Ca3BaSe4 (space group P63/mmc, #194) by r²SCAN+D4 (remark: doubtful: it includes the strain energy of another functional's geometry) → formation energy -2.29 eV per atom
Al2InBAs4 (space group Amm2, #38) by LAK (remark: doubtful: it includes the strain energy of another functional's geometry) → formation energy -0.19 eV per atom
GaNiMn (space group P63/mmc, #194) by DFT (r2SCAN) → formation energy -0.38 eV per atom
In3ZnCa2 (space group Cm, #8) by DFT (PBEsol) → formation energy -0.43 eV per atom